First-principles data

According to r²SCAN, a thin (110)-oriented layer of Al₂NiPt (about 8 Å thick, with Fe for the outermost Al) has a net magnetic moment μ of 0.98 μB per atom. According to r²SCAN+D3(BJ), In3Se2S [C2/m] has an a of 11.63 Å, a lattice parameter b of 4.046 Å and a unit-cell parameter c of 14.12 Å. According to r²SCAN, an In₄ZnP₄S(112̄0) slab [#160] (4.1 Å film) has an average nearest-neighbor distance of 2.414 Å, a distance between the top and bottom atomic planes of the slab of 2.671 Å and a minimum nearest-neighbour distance of 2.275 Å. According to r²SCAN, a neutral As vacancy (8-fold site) in Ca6As3O2 [I4/mmm] (33-atom cell) has a D(E) averaged from about 0.4 eV below to about 0.4 eV above EF of 0.080 states/eV per atom. According to r²SCAN, the (11-20) surface of LaNiGa [P63/mmc] (8.5 Å film) has an average nearest-neighbor distance of 2.582 Å, a distance between the top and bottom atomic planes of the slab of 6.681 Å and a minimum nearest-neighbour distance of 2.357 Å. At the PET-OMAD-S+D3(BJ) (machine-learned potential) level, AgScSrSeTe₂ [#63] shows an isotropic shear modulus μ (Hill approximation) of 30.92 GPa, a VRH Young's modulus of 77.59 GPa, a Hill-averaged Poisson ratio of 0.255, a vL (polycrystal) of 3.818 km s⁻¹, a speed of sound (shear waves, polycrystal) of 2.189 km s⁻¹ and a Debye temperature from elastic constants of 248.8 K. According to PBEsol, Sn₆Pd₄La [#121] has a lowest optical phonon frequency at Γ (imaginary shown as negative) of 35.04 1/cm. According to PBEsol+DMFT, RuLuNaH₆ [#216] has a maximum dynamically screened moment of a d shell in the paramagnetic state of 0.018 Bohr magnetons and a largest equal-time local magnetic moment of any d shell of 1.258 Bohr magnetons. At the r²SCAN level, a neutral Te-site vacancy (VTe) (5-fold site) in Sn₂GeTe₄ [#2] (35-atom cell) shows a mean radial displacement of the defect's first coordination shell (positive outward) of 0.089 Å and a maximum atomic displacement in the host lattice of 0.247 Å. At the MACE-MPA-0 (machine-learned potential) level, Mo₂W₂Cr₂VTa [#115] shows a V/N of 14.8 Å³ per atom. According to r²SCAN+SOC, Pd₂Pt₁₃Al [#38] (close pair) (remark: doubtful: it includes the strain energy of another functional's geometry) has a defect–defect interaction energy (negative if attractive) of 0.149 eV. At the PBEsol level, a lanthanum diselenide(001) slab [#14] (12.6 Å film) shows a surface energy of 0.80 J/m2. At the WC level, a neutral Rh interstitial in Cs3RhF6 [R-3] (30-atom cell, from the pure elements) (remark: doubtful: it includes the strain energy of another functional's geometry) shows an energy of formation of 4.86 eV. At the HSE06 level, CaSrBa₄O₆ [#12] shows a mean bond length at the Sr site for 6-fold coordination of 2.632 Å and a mean bond length at the Ba site for 6-fold coordination of 2.729 Å. At the PBEsol level, the (110) surface of BaCaZnIn [F-43m] (8.3 Å film) shows a surface energy of 0.58 J/m2. At the vdW-DF3-opt1 level, a Sn₄RhLa₂(110) slab [#38] (8.1 Å film) (remark: doubtful: it includes the strain energy of another functional's geometry) shows a surface energy of 1.09 J/m2. According to HSE06, Co₂DyGe₂ [#139] has a net magnetic moment μ of 1.01 μB per atom. At the r²SCAN level, an InCu₃(100) slab [#139] (7.6 Å film) (remark: doubtful) shows a D(E) averaged from about 0.2 eV below to about 0.2 eV above EF of 0.312 states/eV per atom. According to SG4, a Rh-for-Ru substitution (RhRu) in Co₃Ru₃MoW [#187] (1 in 9) has a D(E) averaged from about 0.4 eV below to about 0.4 eV above EF of 0.913 states/eV per atom. According to PET-MAD-S 1.6+D3(BJ) (machine-learned potential), YSrSe₂F [#129] has an isotropic shear modulus μ (Hill approximation) of 15.17 GPa, a VRH Young's modulus of 41.72 GPa, an elastic modulus C11 of 108.2 GPa, an elastic modulus C12 of 37.71 GPa, an elastic modulus C13 of 36.01 GPa and an elastic modulus C33 of 74.97 GPa. At the r²SCAN level, a neutral Al-site vacancy (VAl) (site 1 of 3) in Al₂GaInP₄ [#115] (32-atom cell) shows a mean radial displacement of the defect's first coordination shell (positive outward) of 0.014 Å and a maximum atomic displacement in the host lattice of 0.062 Å. According to r²SCAN, Ga₃ZnCo₄ [#166] has a bulk modulus of 199 GPa. At the HSE06 level, Zn₆S₅Se [#146] shows an a of 6.693 Å, a unit-cell parameter c of 19.00 Å, a theoretical density of 4.268 g/cc, an average nearest-neighbor distance of 2.358 Å and a mean bond length at the Zn site for 4-fold coordination of 2.370 Å. At the HSE06 level, Li3MgRh4Zn4 [Cm] (remark: doubtful: it includes the strain energy of another functional's geometry) shows a mixing energy relative to MgRhZn and LiRhZn in the Amm2 structure of 16.37 meV per atom.